First-principles data

film of BaAgP (0001) (P6$_3$/mmc) on Sm$_2$O$_2$Te (103) (I4/mmm)
functional: r²SCAN+rVV10
separation work: 0.431 J/m^2
smallest cross-interface atomic separation: 2.69 Å
dipole potential step across the interface: -0.984 eV

film of MgGeP$_2$ (110) (I$\bar{4}$2d) on InGaO$_3$ (10$\bar{1}$2) (P6$_3$/mmc)
functional: r²SCAN+rVV10
separation work: 1.55 J/m^2
smallest cross-interface atomic separation: 1.58 Å
dipole potential step across the interface: -0.616 eV

Pnma YScO3(001) on Fm-3m KH(100), fit 3
functional: r²SCAN+rVV10
separation work: 0.592 J/m^2
smallest cross-interface atomic separation: 2.19 Å
dipole potential step across the interface: 1.89 eV

film of Cs (110) (Im$\bar{3}$m) on AlB$_2$ (0001) (P6/mmm)
functional: r²SCAN+rVV10
separation work: 1.32 J/m^2
smallest cross-interface atomic separation: 3.06 Å
work function of Cs minus that of AlB$_2$: -3.90 eV

film of HgCdO$_2$ (100) (C2/m) on ZnO (10$\bar{1}$0) (P6$_3$mc)
functional: r²SCAN+rVV10
separation work: 0.936 J/m^2
smallest cross-interface atomic separation: 2.04 Å
dipole potential step across the interface: -0.266 eV

film of BN (100) (F$\bar{4}$3m) on Ba$_4$As$_2$O (001) (I4/mmm)
functional: r²SCAN+rVV10
separation work: 1.29 J/m^2
smallest cross-interface atomic separation: 2.18 Å
dipole potential step across the interface: 1.63 eV

Pnma PtSi(011) on Cmcm Zr3AlN(001)
functional: r²SCAN+rVV10
separation work: 3.47 J/m^2
smallest cross-interface atomic separation: 2.45 Å
work function of PtSi minus that of Zr$_3$AlN: 1.08 eV

film of Ti$_5$Se$_4$ (100) (I4/m) on Cr$_3$Si (100) (Pm$\bar{3}$n)
functional: r²SCAN+rVV10
separation work: 2.00 J/m^2
smallest cross-interface atomic separation: 2.34 Å
work function of Ti$_5$Se$_4$ minus that of Cr$_3$Si: -0.742 eV

film of B$_6$As (0001) (R$\bar{3}$m) on CaTe (100) (Fm$\bar{3}$m), coincidence cell 2
functional: r²SCAN+rVV10
separation work: 0.919 J/m^2
smallest cross-interface atomic separation: 2.33 Å
dipole potential step across the interface: 1.94 eV

film of GeTe (11$\bar{2}$0) (R3m) on Lu$_2$O$_3$ (110) (Ia$\bar{3}$)
functional: r²SCAN+rVV10
separation work: 0.793 J/m^2
smallest cross-interface atomic separation: 1.87 Å
dipole potential step across the interface: 1.72 eV

film of Ag$_2$O$_3$ (110) (Fdd2) on CdCN$_2$ (01$\bar{1}$2) (R$\bar{3}$m), coincidence cell 2
functional: r²SCAN+rVV10
separation work: 1.27 J/m^2
smallest cross-interface atomic separation: 1.43 Å
dipole potential step across the interface: 2.16 eV

film of GaP (110) (F$\bar{4}$3m) on GdGaO$_3$ (001) (Pnma)
functional: r²SCAN+rVV10
separation work: 1.55 J/m^2
smallest cross-interface atomic separation: 1.98 Å
dipole potential step across the interface: 1.07 eV

film of Sr (0001) (P6$_3$/mmc) on SbI$_3$ (0001) (R$\bar{3}$)
functional: r²SCAN+rVV10
remark: this method failed a lab check: work of separation
separation work: 1.99 J/m^2

film of AlGa$_3$N$_4$ (010) (Cm) [wurtzite (11-20)] on GaN (11$\bar{2}$0) (P6$_3$mc)
functional: r²SCAN+rVV10
separation work: 4.43 J/m^2
smallest cross-interface atomic separation: 1.89 Å
dipole potential step across the interface: -0.218 eV

film of AlInN$_2$ (100) (Pmc2$_1$) [wurtzite (11-20)] on GaN (11$\bar{2}$0) (P6$_3$mc), coincidence cell 2
functional: r²SCAN+rVV10
separation work: 4.75 J/m^2
smallest cross-interface atomic separation: 1.89 Å
dipole potential step across the interface: 0.128 eV

film of WN (10$\bar{1}$0) (P$\bar{6}$m2) on ZrO$_2$ (110) (P2$_1$/c)
functional: r²SCAN+rVV10
remark: this method failed a lab check: work of separation
separation work: 1.59 J/m^2